Simulation summary

compound, symmetry, system, theory, result
Hf2As, I4/mmm, -, r2SCAN, unit-cell edge length a 3.902 angstrom; unit cell dimension c 14.93 angstrom; density 12.62 g/cm3; avg. NN distance r_NN 2.746 angstrom; As–neighbour distance averaged over the 9 closest atoms 2.821 angstrom
RhAsTe(001) slab, P2_13, film thickness 15.4 Å, HSE06, electron affinity 4.6 eV
K2AuAgO4, Amm2, "(010) surface, 4.3 Å film", HSEsol, ionisation energy 4.7 eV
InY4Se3(100) slab, I4/mmm, film thickness 8.7 Å, r2SCAN, work function Φ 3.2 eV
Zn3CdSe2Te2(11-20) slab, P3m1, film thickness 4.2 Å, r2SCAN, ionisation energy 6.0 eV
MnNiSn4, I422, -, BEEF-vdW, N(E) within ~0.4 eV of E_F 0.633 states/eV per atom; degree of spin polarisation around E_F -22.08 %; largest single-site spin moment (m_max) 2.851 μ_B
ZrTi4Co, P4/mmm, "Ta substituting for Zr, 1 in 4", HSE06, substitution energy 0.1 eV
Cu4Rh3(110) slab, I4/mmm, film thickness 3.8 Å, r2SCAN, N(E) within ~0.2 eV of E_F 1.513 states/eV per atom